DFT results

The N interstitial adjacent to the N interstitial in monoclinic hafnia in P2<sub>1</sub>/c, No. 14 was studied in HSE (remark: N_i–N_i(-6) can rearrange into a lower defect; N_i–N_i(-6) is lower with its parts further apart; the host may rearrange around N_i–N_i(-6); N_i–N_i(-6) may not be converged), where its net spin moment (charge -6) equals 0 μB.